HSE06 on r2SCAN geometries gives a Ga atom (bonded to 5 O; 3.76 Å from the defect) at an O vacancy holding two H (charge 0; as two H on metals; the missing O was bonded to 2 In and 1 Ga; nearest metals Ga at 1.9 Å, In at 2.0 Å, In at 2.5 Å, Zn at 3.1 Å and Ga at 3.4 Å) in melt-quenched amorphous InGaZnO4 (quench rate 3 K/ps) (remark: such values missed their lab check; a learned potential made the glass) a C_Q (e²qQ/h) of ⁷¹Ga of 19.9 MHz.
transition-state theory on rev-vdW-DF2//r2SCAN+rVV10 predicts that the etch step (*Si)2(*SiH)GeF + HF(g) + H2O(g) → (*Si)2GeF2 + *SiH2 + H2O(g) (HF breaking the Ge-Si dimer bond, with H2O as the proton's relay; Ge in place of the reacting Si atom) on Si(100)-(2×1), with one H on each dimer atom (1.18 nm² cell) (remark: r2SCAN+rVV10 missed its lab check on barriers) has a base-10 logarithm of the forward rate constant in s⁻¹ at 25 °C, with the adsorbed state as the initial state of -11.9, a base-10 logarithm of the forward rate constant in s⁻¹ at 250 °C, with the adsorbed state as the initial state of -1.8 and a base-10 logarithm of the forward rate constant in s⁻¹ at 600 °C, with the adsorbed state as the initial state of 3.5.
optB88-vdW//rev-vdW-DF2 predicts that AlH2(acac) on Ru(0001) (acac: acetylacetonate) (remark: the same calculation in rev-vdW-DF2 missed its lab check on binding energies) has a ΔG of adsorption at 200 °C and a pressure of 10 Pa, harmonic adsorbate model of -1.93 eV, a ΔG of adsorption at 300 °C and a pressure of 10 Pa, harmonic adsorbate model of -1.65 eV and a ΔG of adsorption at 400 °C and a pressure of 10 Pa, harmonic adsorbate model of -1.36 eV.
rev-vdW-DF2//r2SCAN+rVV10 predicts that the reaction HCOOH → O2CH* + H* (by O-H scission, opening one of the surface's Si-O bonds) on SiOCH, modeled as methylated amorphous SiO2 with 2.8 Si-CH3 and 1.4 OH per nm² (A = 1.45 nm² per cell) (remark: not checked against measurements; one patch of a glass that a learned potential made; the slab may have a lower form) has a reaction energy with the products still adsorbed, referenced to the separated reactants of 0.29 eV.
RPBE-D3//r2SCAN+rVV10 gives Cl2 adsorbed on chlorinated monoclinic HfO2(-111), with 2.3 terminal Cl and 6.9 bridging Cl per nm² (coverage 0.76 per nm², intact) (remark: not checked against measurements) a ΔE_ads (negative means binding) of -0.24 eV.
RPBE//rev-vdW-DF2 gives the reaction Al(hfac)(CH3)2* → Al(hfac)(CH3)* + CH3* on Cu(111) (hfac: hexafluoroacetylacetonate) (remark: the reactant is unbound in this method, so this means little) an activation barrier relative to the adsorbed reactant of 1.86 eV.